DFT results

Crystal  Space group  Functional  Shear modulus [GPa]  Young's modulus [GPa]
Co2NiSi  F-43m  r2SCAN  48  134
Al2SnO5  Cmcm  r2SCAN  86  223